Compound; Space group; Case; Functional; Result
cubic KCdF3; Pm-3m; pressure: 3 GPa; r²SCAN; calculated smallest direct gap 5.978 eV
tetragonal RbPbI2Br; P4/mmm; -; PET-OMat-S (machine-learned potential); volume 48.7 Å³ per atom